| compound | symmetry | system | functional | remark | result | lab value |
|---|---|---|---|---|---|---|
| anatase titanium dioxide | I4₁/amd, tetragonal | -2% biaxial strain in the (001) plane | DFT-PBEsol | - | static εr 36.2 | unstrained TiO2 (anatase, I41/amd): static permittivity 31 |
| monoclinic SnGeSi₃ | Cm, monoclinic | - | DFT-PBEsol | doubtful: the gap is so narrow that the bands may be inverted | directional harmonic mean hole mass ⟨1/mh*⟩⁻¹ 0.139 m₀ | - |
| rhombohedral gold indium iodide (AuInI₄) | R-3m, rhombohedral | - | PBE+D3(BJ) | - | volume 33.5 Å³/atom | - |
| orthorhombic Zr-W-Ni compound ZrWNi | Imma, orthorhombic | no spin | DFT-PBEsol | doubtful: it includes the strain energy of another functional's geometry | relative energy E_rel (FM-initialized state taken as zero) -0.48 meV per Ni atom | - |
| GdRhAg | Pnma | - | PBE+U | - | magnetization M 2.37 μB/atom | - |
| trigonal CoCuSbP | P3m1, trigonal | +1% biaxial strain in the (11-20) plane | DFT (LDA) | - | DOS within ~0.2 eV of EF 0.516 states/eV per atom; average vF 5.178 10⁵ m/s; E_strain 1.518 meV per atom; avg. in-plane stress (+ = tension) 1.610 GPa | - |
| orthorhombic Co-Pt-Ni compound Co₂PtNi | Cmmm, orthorhombic | on the lattice of Co2PtPd | DFT (r2SCAN) | - | magnetization M 1.29 μB/atom | - |
| hexagonal NbReS₂Te₂ | P-6m2, hexagonal | at 4 GPa | r2SCAN+rVV10 | - | DOS within ~0.2 eV of EF 0.933 states/eV per atom | - |
| tetragonal barium zirconium titanium oxide (Ba₂ZrTiO₆) | P4/mmm, tetragonal | +2% biaxial strain in the (001) plane | rigid-ion Morse (force field) | - | E_strain 10.72 meV per atom; avg. in-plane stress (+ = tension) 5.979 GPa | - |
| In8P7As | R3 | -3.6% uniaxial strain along [0001], other dimensions held | DFT (r2SCAN) | - | E_strain 11.86 meV per atom; applied uniaxial stress (σ > 0 for tension) -4.473 GPa | - |
| La2FeAlO6 | P4/mmm | - | DFT (r2SCAN) | doubtful: it includes the strain energy of another functional's geometry | formation energy per atom -3.13 eV atom⁻¹ | - |
| trigonal tin hafnium oxide (SnHf₃O₈) | P3m1, trigonal | -1% biaxial strain in the (10-10) plane | DFT-PBE | - | CBM effective mass 1.04 m₀ | - |
| MgFeO2 | Pmmm | +0.5% biaxial strain in the (001) plane | DFT-PBEsol | - | maximum atom-resolved spin moment 3.373 μB | - |
| BiSbSe₂Te | - | ultrathin sheet | HSE06@PBE | - | ionisation energy 5.95 eV | - |
| bct tin | I4/mmm, tetragonal | - | PBE+D3 | - | DOS within ~0.2 eV of EF 0.524 states/eV per atom; average vF 15.33 10⁵ m/s | - |
| CuSbH4 | Cmmm | - | DFT (LDA) | - | volume 10.1 Å³/atom | - |